compound & symmetry & case & method & remark & result \\
\hline
RuCo5 & Cmmm & - & HISS & doubtful: the cell isn't fully relaxed & density of states within about 0.2 eV of the Fermi level 0.322 states/eV per atom; spin polarisation near the Fermi level -40.96 %; largest spin moment on one atom 2.179 μB \\
TiZr3S4Se4 & P3m1 & -1% [1-100] uniaxial strain & r2SCAN+D3(BJ) & - & volume 23.1 Å³ per atom \\